Crystal & Space group & Functional & Remark & Result \\
\hline
C5 Si4 Sn1 & I-4 & LDA & - & hole effective mass (harmonic mean over directions) 0.486 m0 \\
Cd1 O16 W4 Zn3 & P2 & r²SCAN & doubtful & hole effective mass (harmonic mean over directions) 1.144 m0 \\
Al3 As1 In2 P4 & Imm2 & r2SCAN+D3(BJ) & - & hole effective mass (harmonic mean over directions) 0.402 m0 \\
K2 Rb2 S1 Se1 & P4mm & MS2 & - & hole effective mass (harmonic mean over directions) 2.269 m0; median photon energy of the optical transitions 5.877 eV \\